Computed values

crystal & system & method & remark & core-hole screening contribution to the Al 2p3/2 BE shift relative to the substrate signal [eV] \\
\hline
AlN(0001), with three F for every four top Al atoms & surface Al atom (bonded to F and 3 N; 1.7 Å below the adsorbate-free surface's top heavy atom; one of 5 alike) beside intact adsorbed SiH2Cl2, coverage 1.00 per nm² & r2SCAN ΔSCF on r2SCAN+rVV10 geometries & its lab check passed, but had no case like this; the slab has an unscreened polarization field; at best metastable, as a reacted form is lower; a bond of the surface opens & 0.43 \\